Computed values

cubic Hf1 Ru2 Zr1 (#225) was studied in r2SCAN with the coupling to phonons, where its Sommerfeld coefficient γ in r2SCAN equals 2.17 mJ/(mol K²). Within linear response in r2SCAN, orthorhombic C3 Ti2 V1 (#71) is found to have an electron-phonon coupling λ of 0.54. Within r²SCAN, trigonal ordered Mg0.5Cd0.5Se0.5S0.5 (#156) is found to have a volume of 25.7 Å³/atom. Within r²SCAN, NaBaBi (P-62m) is found to have a lattice thermal conductivity along a at 300 K by the Boltzmann equation in r2SCAN of 1.56 W/(m K), a lattice thermal conductivity along b at 300 K by the Boltzmann equation in r2SCAN of 1.56 W/(m K), a lattice thermal conductivity along c at 300 K by the Boltzmann equation in r2SCAN of 2.17 W/(m K), a free path beyond which half of the heat is carried at 300 K by the Boltzmann equation in r2SCAN of 22.9 nm, a mean lattice thermal conductivity with one isotope of each element at 300 K by the Boltzmann equation in r2SCAN of 1.77 W/(m K) and a share of the heat-carrying phonons' scattering that is by four-phonon collisions at 300 K by the Boltzmann equation in r2SCAN of 12.8 %. Within r²SCAN, monoclinic ordered Na0.5Li0.5GaSi2O6 (#5) is found to have a formation energy of -2.70 eV/atom. monoclinic Ag1 As1 In2 Te2 (#9) was studied in HSE06+D3, where its calculated least direct gap equals 0.76 eV, its calculated band gap with spin-orbit coupling equals 0.57 eV, its density equals 6.03 g/cm³ and its energy above competing phases equals 37 meV/atom. LiHgPO4 (P-421m) was studied in r2SCANh, where its calculated least direct gap equals 4.10 eV, its density equals 5.90 g/cm³ and its energy above competing phases equals -4 meV/atom. Within r²SCAN, tetragonal ordered ZnTe0.5Se0.5 (#122) is found to have a density of 5.49 g/cm³, an energy above competing phases of 15 meV/atom and a cohesive energy of 2.63 eV/atom.